Relaxed structures from a DFT study of Ru substituting for Si at the (211) twin boundary in C11b MoSi2

They can include metastable forms and reference structures, such as a clean host or a free molecule. Learned potentials proposed many of the starting structures, and made any amorphous part.

A periodic cell (Mo54RuSi107), relaxed in r2SCAN with the first 27 atoms held:
162
Lattice="9.3072 3.9741 0 -2.8638 7.9482 0 0 0 25.7905" pbc="T T T"
Si 2.416 1.408 0
Mo 4.375 2.888 0
Si -0.39 4.099 0
Si 6.769 4.099 0
Si 4.564 5.382 0
Mo -0.637 6.862 0
Mo 6.523 6.862 0
Si 1.757 8.073 0
Si 6.712 9.357 0
Si 1.405 5.664 1.226
Si 8.564 5.664 1.226
Si 3.553 9.638 1.226
Mo 1.447 3.079 1.564
Mo 3.594 7.053 1.564
Mo 5.742 11.027 1.564
Si 3.587 4.451 1.991
Si -1.425 8.425 1.991
Si 5.735 8.425 1.991
Si 3.587 4.451 23.8
Si -1.425 8.425 23.8
Si 5.735 8.425 23.8
Mo 1.447 3.079 24.226
Mo 3.594 7.053 24.226
Mo 5.742 11.027 24.226
Si 1.405 5.664 24.564
Si 8.564 5.664 24.564
Si 3.553 9.638 24.564
Si 3.615 1.92 2.446
Si -1.396 5.894 2.445
Si 5.762 5.894 2.446
Mo 5.72 3.321 2.944
Mo 0.709 7.295 2.944
Mo 7.868 7.295 2.942
Si 0.694 4.714 3.425
Si 7.852 4.714 3.424
Si 2.841 8.687 3.426
Si 0.725 2.185 3.847
Si 2.873 6.158 3.846
Si 5.02 10.132 3.847
Mo 2.866 3.58 4.329
Mo -2.143 7.554 4.331
Mo 5.013 7.553 4.33
Si 5.006 4.991 4.831
Si -0.003 8.965 4.828
Si 7.156 8.964 4.829
Si 5.021 2.451 5.254
Si 0.012 6.424 5.253
Si 7.169 6.425 5.254
Mo 0.003 3.846 5.749
Mo 7.163 3.844 5.748
Mo 2.151 7.817 5.755
Si 0.001 1.268 6.212
Si 2.149 5.24 6.22
Si 4.296 9.213 6.217
Si 2.15 2.71 6.686
Si 4.297 6.679 6.687
Si 6.446 10.653 6.677
Mo 4.297 4.1 7.146
Mo -0.707 8.08 7.149
Mo 6.439 8.077 7.142
Si -0.712 5.494 7.644
Si 6.433 5.498 7.64
Si 1.434 9.471 7.634
Si -0.709 2.96 8.076
Si 6.451 2.954 8.07
Si 1.442 6.925 8.089
Mo 8.586 4.368 8.544
Mo 1.441 4.359 8.559
Mo 3.573 8.34 8.571
Si 1.426 1.792 9.036
Si 5.726 9.738 9.043
Si 3.567 5.754 9.067
Si 3.601 3.222 9.483
Si -1.418 7.199 9.452
Si 5.755 7.208 9.479
Mo -1.421 4.631 9.937
Mo 5.733 4.619 9.943
Mo 0.725 8.568 9.986
Si 7.821 6.036 10.441
Si 0.685 6.031 10.509
Si 2.853 9.998 10.461
Si 0.709 3.477 10.9
Si 7.888 3.5 10.879
Si 2.913 7.449 10.94
Mo 0.64 0.906 11.286
Mo 5.039 8.852 11.328
Mo 2.857 4.841 11.351
Si 2.92 2.253 11.693
Si 5.052 6.245 11.675
Si -2.018 6.307 11.677
Si -0.292 2.571 12.895
Si 4.69 3.788 12.899
Mo -0.096 4.995 12.895
Mo 7.06 5.067 12.895
Si 1.773 6.594 12.895
Si 6.857 7.839 12.897
Ru -0.294 8.016 12.894
Mo 2.233 9.043 12.894
Si 4.104 10.548 12.895
Si 2.91 2.251 14.099
Si 5.048 6.244 14.116
Si -2.019 6.308 14.112
Mo 2.853 4.84 14.44
Mo 0.637 0.906 14.505
Mo 5.036 8.851 14.462
Si 0.706 3.476 14.891
Si 7.886 3.499 14.911
Si 2.911 7.448 14.851
Si 0.683 6.031 15.282
Si 7.819 6.035 15.35
Si 2.85 9.997 15.329
Mo 5.731 4.618 15.846
Mo 0.723 8.567 15.804
Mo -1.424 4.63 15.853
Si 3.599 3.221 16.307
Si -1.42 7.198 16.338
Si 5.753 7.207 16.311
Si 3.565 5.753 16.724
Si 5.724 9.737 16.747
Si 1.424 1.791 16.755
Mo 1.439 4.358 17.232
Mo 8.584 4.367 17.247
Mo 3.571 8.339 17.219
Si -0.711 2.96 17.715
Si 6.449 2.953 17.72
Si 1.44 6.924 17.701
Si -0.714 5.494 18.146
Si 6.431 5.497 18.15
Si 1.433 9.471 18.156
Mo 4.295 4.1 18.644
Mo -0.709 8.079 18.642
Mo 6.438 8.076 18.648
Si 2.149 2.709 19.105
Si 4.296 6.679 19.103
Si 6.445 10.653 19.114
Si 0 1.267 19.578
Si 2.148 5.24 19.571
Si 4.295 9.213 19.573
Mo 0.001 3.846 20.042
Mo 7.162 3.844 20.042
Mo 2.15 7.817 20.035
Si 5.02 2.451 20.536
Si 0.011 6.424 20.538
Si 7.168 6.425 20.537
Si 5.005 4.99 20.959
Si -0.004 8.965 20.962
Si 7.155 8.963 20.962
Mo 2.866 3.579 21.461
Mo -2.144 7.554 21.459
Mo 5.012 7.553 21.46
Si 0.725 2.185 21.944
Si 2.873 6.158 21.944
Si 5.019 10.132 21.944
Si 0.693 4.714 22.365
Si 7.852 4.714 22.366
Si 2.841 8.687 22.364
Mo 5.719 3.321 22.846
Mo 0.708 7.295 22.846
Mo 7.867 7.295 22.847
Si 3.615 1.92 23.344
Si -1.397 5.893 23.345
Si 5.762 5.894 23.343

A periodic cell (Mo54RuSi107), relaxed in r2SCAN with the first 27 atoms held:
162
Lattice="9.3072 3.9741 0 -2.8638 7.9482 0 0 0 25.7905" pbc="T T T"
Si 2.416 1.408 0
Mo 4.375 2.888 0
Si -0.39 4.099 0
Si 6.769 4.099 0
Si 4.564 5.382 0
Mo -0.637 6.862 0
Mo 6.523 6.862 0
Si 1.757 8.073 0
Si 6.712 9.357 0
Si 1.405 5.664 1.226
Si 8.564 5.664 1.226
Si 3.553 9.638 1.226
Mo 1.447 3.079 1.564
Mo 3.594 7.053 1.564
Mo 5.742 11.027 1.564
Si 3.587 4.451 1.991
Si -1.425 8.425 1.991
Si 5.735 8.425 1.991
Si 3.587 4.451 23.8
Si -1.425 8.425 23.8
Si 5.735 8.425 23.8
Mo 1.447 3.079 24.226
Mo 3.594 7.053 24.226
Mo 5.742 11.027 24.226
Si 1.405 5.664 24.564
Si 8.564 5.664 24.564
Si 3.553 9.638 24.564
Si 3.606 1.921 2.447
Si -1.405 5.895 2.444
Si 5.752 5.894 2.449
Mo 5.709 3.322 2.942
Mo 0.698 7.297 2.939
Mo 7.856 7.296 2.939
Si 0.681 4.717 3.42
Si 7.838 4.715 3.42
Si 2.828 8.691 3.424
Si 0.711 2.188 3.842
Si 2.858 6.164 3.845
Si 5.005 10.135 3.844
Mo 2.848 3.585 4.328
Mo -2.162 7.558 4.327
Mo 4.996 7.558 4.327
Si 4.981 4.992 4.837
Si -0.024 8.971 4.828
Si 7.134 8.968 4.824
Si -0.011 6.43 5.247
Si 7.145 6.428 5.246
Si 4.994 2.455 5.255
Mo -0.024 3.85 5.737
Mo 7.134 3.848 5.744
Mo 2.12 7.829 5.748
Si -0.029 1.272 6.202
Si 2.12 5.253 6.207
Si 4.263 9.224 6.214
Si 2.123 2.716 6.681
Si 4.263 6.691 6.68
Si 6.414 10.66 6.673
Mo -0.748 8.084 7.141
Mo 6.409 8.082 7.137
Mo 4.26 4.111 7.151
Si -0.752 5.502 7.627
Si 6.401 5.498 7.625
Si 1.384 9.488 7.666
Si -0.748 2.957 8.051
Si 6.395 2.964 8.078
Si 1.393 6.957 8.088
Mo 1.388 4.381 8.528
Mo 8.537 4.366 8.537
Mo 3.536 8.355 8.551
Si 1.393 1.797 9.03
Si 3.532 5.776 9.017
Si 5.677 9.738 9.032
Si -1.46 7.204 9.448
Si 5.713 7.213 9.463
Si 3.499 3.215 9.578
Mo -1.451 4.621 9.934
Mo 5.68 4.622 9.977
Mo 0.652 8.638 10.002
Si 7.796 6.022 10.431
Si 0.64 6.064 10.437
Si 2.764 10.012 10.477
Si 0.672 3.486 10.805
Si 7.817 3.477 10.882
Si 2.831 7.486 10.899
Mo 0.606 0.847 11.251
Mo 2.792 4.965 11.282
Mo 4.965 8.843 11.314
Si -2.168 6.252 11.649
Si 4.993 6.292 11.664
Ru 2.534 2.485 12.227
Si 4.73 3.749 12.523
Si -0.27 7.927 12.619
Si 6.836 7.81 12.843
Si -0.249 2.558 12.865
Mo -0.089 5.027 12.876
Mo 7.054 5.057 12.874
Si 1.834 6.554 12.916
Mo 2.124 9.011 12.897
Si 4.059 10.499 12.916
Si 5.058 6.198 14.114
Si -2.031 6.268 14.095
Si 3.008 2.236 14.338
Mo 0.777 0.889 14.406
Mo 2.875 4.814 14.416
Mo 5.046 8.825 14.448
Si 0.714 3.481 14.892
Si 7.932 3.495 14.867
Si 2.909 7.45 14.871
Si 0.744 6.001 15.329
Si 7.879 6.011 15.311
Si 2.877 9.99 15.335
Mo -1.38 4.619 15.84
Mo 5.786 4.613 15.859
Mo 0.792 8.557 15.917
Si -1.356 7.195 16.301
Si 5.795 7.193 16.3
Si 3.672 3.242 16.374
Si 3.613 5.748 16.727
Si 5.761 9.726 16.727
Si 1.474 1.773 16.75
Mo 1.478 4.351 17.229
Mo 8.641 4.359 17.207
Mo 3.625 8.325 17.221
Si -0.676 2.948 17.712
Si 6.495 2.943 17.723
Si 1.482 6.902 17.741
Si -0.69 5.486 18.142
Si 6.474 5.49 18.142
Si 1.472 9.458 18.171
Mo 6.475 8.068 18.644
Mo 4.331 4.096 18.66
Mo -0.688 8.064 18.655
Si 2.181 2.697 19.116
Si 4.33 6.673 19.106
Si 6.477 10.648 19.102
Si 0.029 1.258 19.572
Si 2.177 5.228 19.583
Si 4.326 9.204 19.573
Mo 0.029 3.837 20.038
Mo 7.191 3.84 20.036
Mo 2.18 7.81 20.046
Si 5.046 2.446 20.543
Si 0.03 6.417 20.538
Si 7.191 6.421 20.534
Si 5.031 4.988 20.968
Si 0.016 8.957 20.965
Si 7.175 8.959 20.959
Mo 2.884 3.574 21.465
Mo -2.13 7.548 21.463
Mo 5.031 7.55 21.462
Si 0.738 2.18 21.943
Si 2.888 6.154 21.946
Si 5.036 10.13 21.943
Si 0.705 4.71 22.366
Si 7.866 4.711 22.365
Si 2.854 8.684 22.368
Mo 5.731 3.321 22.848
Mo 0.718 7.293 22.848
Mo 7.878 7.294 22.846
Si -1.39 5.892 23.347
Si 5.772 5.893 23.349
Si 3.623 1.917 23.35

A periodic cell (Mo54RuSi107), relaxed in r2SCAN with the first 27 atoms held:
162
Lattice="9.3072 3.9741 0 -2.8638 7.9482 0 0 0 25.7905" pbc="T T T"
Si 2.416 1.408 0
Mo 4.375 2.888 0
Si -0.39 4.099 0
Si 6.769 4.099 0
Si 4.564 5.382 0
Mo -0.637 6.862 0
Mo 6.523 6.862 0
Si 1.757 8.073 0
Si 6.712 9.357 0
Si 1.405 5.664 1.226
Si 8.564 5.664 1.226
Si 3.553 9.638 1.226
Mo 1.447 3.079 1.564
Mo 3.594 7.053 1.564
Mo 5.742 11.027 1.564
Si 3.587 4.451 1.991
Si -1.425 8.425 1.991
Si 5.735 8.425 1.991
Si 3.587 4.451 23.8
Si -1.425 8.425 23.8
Si 5.735 8.425 23.8
Mo 1.447 3.079 24.226
Mo 3.594 7.053 24.226
Mo 5.742 11.027 24.226
Si 1.405 5.664 24.564
Si 8.564 5.664 24.564
Si 3.553 9.638 24.564
Si 3.615 1.919 2.444
Si -1.395 5.893 2.443
Si 5.763 5.893 2.442
Mo 5.721 3.321 2.937
Mo 0.709 7.296 2.938
Mo 7.869 7.296 2.937
Si 0.695 4.714 3.422
Si 7.854 4.714 3.421
Si 2.841 8.687 3.423
Si 0.726 2.184 3.845
Si 2.873 6.157 3.845
Si 5.022 10.132 3.843
Mo 2.868 3.579 4.324
Mo -2.145 7.552 4.322
Mo 5.016 7.551 4.322
Si 5.009 4.99 4.825
Si -0.003 8.965 4.827
Si 7.157 8.964 4.825
Si 5.022 2.449 5.249
Si 7.17 6.422 5.247
Si 0.01 6.423 5.251
Mo 0.004 3.843 5.74
Mo 7.164 3.842 5.739
Mo 2.154 7.817 5.741
Si 0.003 1.265 6.21
Si 2.15 5.238 6.213
Si 4.299 9.212 6.202
Si 2.15 2.707 6.684
Si 4.298 6.677 6.68
Si 6.449 10.652 6.677
Mo 4.3 4.098 7.133
Mo -0.717 8.074 7.129
Mo 6.445 8.072 7.129
Si -0.718 5.495 7.639
Si 6.448 5.493 7.633
Si 1.425 9.473 7.631
Si 6.456 2.945 8.063
Si -0.705 2.956 8.064
Si 1.427 6.918 8.066
Mo 1.433 4.362 8.545
Mo 8.596 4.36 8.546
Mo 3.585 8.334 8.548
Si 1.411 1.795 9.046
Si 3.581 5.746 9.044
Si 5.73 9.728 9.037
Si 3.604 3.234 9.48
Si -1.392 7.2 9.471
Si 5.755 7.202 9.463
Mo -1.42 4.622 9.926
Mo 5.76 4.608 9.921
Mo 0.71 8.608 9.911
Si 7.884 6.023 10.441
Si 0.686 6.026 10.541
Si 2.817 9.998 10.463
Si 2.726 7.443 10.763
Si 0.744 3.522 10.929
Si 7.9 3.471 10.891
Mo 0.708 0.883 11.323
Mo 2.874 4.853 11.328
Mo 5.019 8.821 11.337
Si 2.881 2.292 11.66
Si 5.245 6.228 11.676
Si -2.105 6.256 11.652
Si -0.231 2.574 12.895
Si 4.731 3.796 12.894
Mo 7.154 5.024 12.895
Mo -0.126 5.08 12.895
Ru 3.395 6.919 12.895
Si -0.28 7.77 12.896
Si 6.919 7.851 12.896
Mo 2.012 9.14 12.895
Si 4.047 10.498 12.896
Si 2.882 2.292 14.13
Si 5.244 6.227 14.114
Si -2.105 6.256 14.139
Mo 0.708 0.883 14.468
Mo 2.874 4.852 14.462
Mo 5.02 8.821 14.453
Si 0.744 3.522 14.861
Si 7.9 3.471 14.9
Si 2.726 7.442 15.027
Si 0.686 6.026 15.248
Si 2.818 9.998 15.327
Si 7.884 6.022 15.35
Mo -1.419 4.622 15.865
Mo 5.76 4.608 15.869
Mo 0.71 8.608 15.879
Si 3.604 3.234 16.311
Si -1.391 7.199 16.32
Si 5.755 7.201 16.327
Si 1.411 1.795 16.744
Si 3.581 5.746 16.746
Si 5.73 9.728 16.753
Mo 1.433 4.361 17.245
Mo 8.597 4.359 17.245
Mo 3.585 8.333 17.242
Si 6.456 2.944 17.727
Si -0.705 2.956 17.726
Si 1.427 6.918 17.724
Si -0.718 5.494 18.151
Si 6.448 5.493 18.157
Si 1.425 9.473 18.158
Mo 4.3 4.098 18.657
Mo -0.717 8.074 18.661
Mo 6.445 8.072 18.661
Si 2.15 2.706 19.106
Si 4.298 6.676 19.111
Si 6.449 10.652 19.113
Si 0.003 1.265 19.58
Si 2.15 5.238 19.578
Si 4.299 9.211 19.588
Mo 2.154 7.817 20.049
Mo 0.004 3.843 20.05
Mo 7.164 3.841 20.051
Si 5.022 2.449 20.541
Si 0.01 6.423 20.54
Si 7.17 6.422 20.543
Si 5.009 4.989 20.966
Si -0.003 8.965 20.963
Si 7.157 8.964 20.966
Mo 2.868 3.579 21.467
Mo -2.145 7.552 21.469
Mo 5.016 7.551 21.468
Si 0.726 2.183 21.945
Si 2.873 6.157 21.945
Si 5.022 10.131 21.947
Si 0.695 4.714 22.368
Si 7.854 4.714 22.368
Si 2.841 8.687 22.367
Mo 5.721 3.321 22.853
Mo 0.709 7.296 22.852
Mo 7.869 7.296 22.853
Si 3.616 1.919 23.346
Si -1.395 5.893 23.347
Si 5.764 5.893 23.348

A periodic cell (Mo54RuSi107), relaxed in r2SCAN with the first 27 atoms held:
162
Lattice="9.3072 3.9741 0 -2.8638 7.9482 0 0 0 25.7905" pbc="T T T"
Si 2.416 1.408 0
Mo 4.375 2.888 0
Si -0.39 4.099 0
Si 6.769 4.099 0
Si 4.564 5.382 0
Mo -0.637 6.862 0
Mo 6.523 6.862 0
Si 1.757 8.073 0
Si 6.712 9.357 0
Si 1.405 5.664 1.226
Si 8.564 5.664 1.226
Si 3.553 9.638 1.226
Mo 1.447 3.079 1.564
Mo 3.594 7.053 1.564
Mo 5.742 11.027 1.564
Si 3.587 4.451 1.991
Si -1.425 8.425 1.991
Si 5.735 8.425 1.991
Si 3.587 4.451 23.8
Si -1.425 8.425 23.8
Si 5.735 8.425 23.8
Mo 1.447 3.079 24.226
Mo 3.594 7.053 24.226
Mo 5.742 11.027 24.226
Si 1.405 5.664 24.564
Si 8.564 5.664 24.564
Si 3.553 9.638 24.564
Si 3.625 1.926 2.439
Si -1.388 5.9 2.445
Si 5.773 5.9 2.44
Mo 5.736 3.335 2.928
Mo 0.722 7.306 2.931
Mo 7.881 7.306 2.932
Si 0.706 4.726 3.424
Si 7.869 4.726 3.423
Si 2.856 8.699 3.421
Si 0.741 2.196 3.848
Si 2.889 6.168 3.841
Si 5.039 10.143 3.846
Mo 2.886 3.594 4.314
Mo -2.125 7.565 4.321
Mo 5.037 7.568 4.32
Si 5.034 5.013 4.817
Si 0.02 8.985 4.815
Si 7.179 8.978 4.829
Si 5.051 2.475 5.234
Si 0.033 6.44 5.253
Si 7.196 6.442 5.254
Mo 0.02 3.861 5.733
Mo 7.198 3.863 5.739
Mo 2.18 7.839 5.73
Si 0.032 1.287 6.215
Si 2.18 5.265 6.201
Si 4.329 9.233 6.207
Si 2.171 2.742 6.687
Si 4.33 6.702 6.681
Si 6.485 10.668 6.683
Mo 4.347 4.141 7.107
Mo -0.682 8.101 7.114
Mo 6.48 8.094 7.145
Si 6.476 5.52 7.642
Si 1.479 9.525 7.555
Si -0.655 5.513 7.664
Si -0.666 2.981 8.084
Si 6.5 2.986 8.059
Si 1.463 6.94 8.087
Mo 1.482 4.36 8.492
Mo 3.621 8.368 8.541
Mo 8.638 4.375 8.565
Si 1.464 1.834 9.041
Si 3.567 5.785 9.041
Si 5.765 9.754 9.062
Si 3.647 3.283 9.423
Si -1.33 7.195 9.412
Si 5.803 7.229 9.486
Mo 0.791 8.754 9.823
Mo 5.782 4.65 9.949
Mo -1.384 4.633 9.957
Si 7.919 6.028 10.447
Si 2.869 10.034 10.4
Si 2.826 7.45 10.844
Si 7.915 3.494 10.91
Si 0.723 3.612 10.898
Mo 2.88 4.871 11.32
Ru 0.28 6.808 11.285
Mo 4.996 8.832 11.331
Mo 0.78 0.883 11.355
Si 2.923 2.329 11.619
Si -2.098 6.237 11.716
Si 5.056 6.269 11.652
Si -0.253 2.511 12.883
Si 4.666 3.841 12.868
Mo 7.063 5.031 12.912
Si 1.95 6.455 12.912
Si 6.82 7.761 12.944
Mo 2.039 8.98 12.891
Si 3.993 10.483 12.871
Mo -0.156 4.949 13.065
Si -0.305 7.761 13.334
Si 2.833 2.257 14.096
Si -2.218 6.193 14.144
Si 5.008 6.207 14.125
Mo 0.645 0.846 14.525
Mo 2.816 4.804 14.49
Mo 4.935 8.801 14.472
Si 0.656 3.429 14.939
Si 7.815 3.456 14.897
Si 2.822 7.421 14.909
Si 0.632 5.975 15.347
Si 2.778 9.959 15.33
Si 7.784 5.994 15.356
Mo 0.668 8.541 15.817
Mo -1.479 4.585 15.891
Mo 5.691 4.585 15.86
Si 3.563 3.181 16.331
Si 5.703 7.169 16.333
Si -1.471 7.15 16.358
Si 1.38 1.747 16.773
Si 3.53 5.719 16.758
Si 5.669 9.697 16.759
Mo 3.531 8.306 17.241
Mo 1.398 4.324 17.253
Mo 8.544 4.328 17.255
Si -0.749 2.921 17.739
Si 6.41 2.923 17.733
Si 1.398 6.896 17.728
Si -0.756 5.46 18.173
Si 6.4 5.465 18.161
Si 1.393 9.437 18.169
Mo 4.261 4.07 18.657
Mo -0.744 8.047 18.66
Mo 6.404 8.045 18.667
Si 2.12 2.679 19.123
Si 4.266 6.654 19.12
Si 6.412 10.626 19.123
Si -0.03 1.24 19.588
Si 2.12 5.215 19.589
Si 4.266 9.189 19.587
Mo 2.125 7.795 20.049
Mo -0.022 3.822 20.054
Mo 7.134 3.821 20.053
Si 4.997 2.43 20.547
Si -0.013 6.403 20.55
Si 7.144 6.403 20.547
Si 4.986 4.972 20.969
Si -0.025 8.946 20.972
Si 7.134 8.946 20.971
Mo 2.849 3.564 21.468
Mo -2.162 7.538 21.467
Mo 4.995 7.537 21.469
Si 0.71 2.171 21.952
Si 2.858 6.146 21.952
Si 5.005 10.12 21.951
Si 0.68 4.702 22.373
Si 7.839 4.702 22.372
Si 2.828 8.676 22.372
Mo 5.708 3.311 22.85
Mo 7.857 7.285 22.85
Mo 0.697 7.285 22.85
Si 3.609 1.912 23.352
Si -1.403 5.886 23.352
Si 5.756 5.886 23.351

A periodic cell (Mo54RuSi107), relaxed in r2SCAN with the first 27 atoms held:
162
Lattice="9.3072 3.9741 0 -2.8638 7.9482 0 0 0 25.7905" pbc="T T T"
Si 2.416 1.408 0
Mo 4.375 2.888 0
Si -0.39 4.099 0
Si 6.769 4.099 0
Si 4.564 5.382 0
Mo -0.637 6.862 0
Mo 6.523 6.862 0
Si 1.757 8.073 0
Si 6.712 9.357 0
Si 1.405 5.664 1.226
Si 8.564 5.664 1.226
Si 3.553 9.638 1.226
Mo 1.447 3.079 1.564
Mo 3.594 7.053 1.564
Mo 5.742 11.027 1.564
Si 3.587 4.451 1.991
Si -1.425 8.425 1.991
Si 5.735 8.425 1.991
Si 3.587 4.451 23.8
Si -1.425 8.425 23.8
Si 5.735 8.425 23.8
Mo 1.447 3.079 24.226
Mo 3.594 7.053 24.226
Mo 5.742 11.027 24.226
Si 1.405 5.664 24.564
Si 8.564 5.664 24.564
Si 3.553 9.638 24.564
Si 3.624 1.918 2.442
Si -1.387 5.893 2.442
Si 5.773 5.891 2.439
Mo 5.732 3.321 2.939
Mo 0.72 7.295 2.939
Mo 7.881 7.296 2.939
Si 0.708 4.713 3.424
Si 7.868 4.713 3.423
Si 2.855 8.686 3.423
Si 0.743 2.182 3.848
Si 2.889 6.155 3.847
Si 5.039 10.131 3.844
Mo 2.885 3.575 4.326
Mo 5.036 7.55 4.322
Mo -2.122 7.551 4.327
Si 5.032 4.985 4.827
Si 0.021 8.96 4.828
Si 7.181 8.962 4.825
Si 7.197 6.421 5.25
Si 5.047 2.448 5.252
Si 0.039 6.42 5.253
Mo 0.035 3.841 5.747
Mo 7.196 3.843 5.738
Mo 2.18 7.813 5.739
Si 0.034 1.262 6.217
Si 2.181 5.234 6.219
Si 4.335 9.213 6.197
Si 2.19 2.699 6.682
Si 4.335 6.67 6.674
Si 6.485 10.65 6.678
Mo 4.332 4.09 7.14
Mo -0.677 8.073 7.147
Mo 6.487 8.07 7.135
Si -0.674 5.492 7.643
Si 6.481 5.486 7.636
Si 1.471 9.461 7.638
Si -0.667 2.948 8.069
Si 6.497 2.933 8.056
Si 1.498 6.919 8.084
Mo 3.642 8.335 8.495
Mo 1.478 4.347 8.562
Mo 8.645 4.359 8.56
Si 1.462 1.785 9.045
Si 5.779 9.73 9.04
Si 3.625 5.763 9.075
Si 3.664 3.212 9.491
Si -1.349 7.195 9.475
Si 5.795 7.199 9.466
Mo -1.361 4.626 9.942
Mo 5.811 4.592 9.916
Mo 0.791 8.581 9.953
Si 7.888 6.019 10.438
Si 0.791 6.01 10.457
Si 2.88 9.939 10.476
Si 0.762 3.487 10.928
Si 7.924 3.481 10.915
Ru 3.004 7.397 10.987
Mo 0.744 0.881 11.323
Mo 5.079 8.82 11.345
Mo 2.931 4.795 11.374
Si 5.12 6.209 11.633
Si 2.927 2.257 11.669
Si -2.026 6.269 11.673
Si 1.815 6.61 12.823
Si -0.285 2.552 12.867
Mo -0.091 5.038 12.93
Mo 7.055 5.053 12.915
Si 4 10.493 12.859
Si -0.354 7.827 12.98
Si 6.844 7.799 13.02
Mo 1.973 9.107 13.037
Si 4.679 3.811 13.078
Si -2.192 6.251 14.108
Si 4.951 6.255 14.124
Si 2.817 2.296 14.154
Mo 0.648 0.89 14.467
Mo 2.773 4.881 14.475
Mo 4.939 8.845 14.478
Si 0.653 3.493 14.893
Si 7.812 3.487 14.89
Si 2.787 7.473 14.892
Si 0.629 6.031 15.348
Si 7.787 6.025 15.341
Si 2.772 10.012 15.347
Mo -1.482 4.621 15.837
Mo 5.682 4.629 15.849
Mo 0.66 8.603 15.871
Si 3.544 3.239 16.338
Si -1.46 7.202 16.323
Si 5.697 7.204 16.327
Si 5.67 9.733 16.748
Si 1.371 1.788 16.752
Si 3.521 5.765 16.755
Mo 1.38 4.367 17.242
Mo 8.543 4.364 17.235
Mo 3.531 8.339 17.242
Si -0.754 2.957 17.725
Si 6.404 2.957 17.727
Si 1.391 6.933 17.73
Si -0.764 5.496 18.156
Si 6.398 5.497 18.158
Si 1.384 9.472 18.161
Mo 4.256 4.104 18.657
Mo -0.759 8.075 18.66
Mo 6.405 8.076 18.654
Si 2.113 2.707 19.116
Si 4.261 6.682 19.115
Si 6.409 10.655 19.113
Si -0.035 1.266 19.581
Si 2.114 5.241 19.583
Si 4.262 9.215 19.581
Mo -0.028 3.844 20.047
Mo 7.132 3.845 20.047
Mo 2.121 7.819 20.049
Si 4.995 2.451 20.543
Si -0.018 6.425 20.542
Si 7.142 6.425 20.542
Si 4.984 4.991 20.967
Si -0.029 8.964 20.966
Si 7.131 8.965 20.965
Mo 2.846 3.58 21.465
Mo -2.167 7.553 21.466
Mo 4.994 7.554 21.465
Si 0.708 2.184 21.947
Si 2.856 6.159 21.948
Si 5.003 10.133 21.947
Si 0.679 4.713 22.37
Si 7.838 4.713 22.37
Si 2.827 8.688 22.37
Mo 5.708 3.32 22.85
Mo 0.696 7.294 22.85
Mo 7.856 7.294 22.85
Si 3.606 1.919 23.346
Si -1.406 5.893 23.345
Si 5.754 5.893 23.346
